DFT results

r2SCAN meta-GGA predicts that S on Sb's site in zinc-blende GaSb [F-43m] (charge +1) has an off-center displacement of S of 0.00 Å.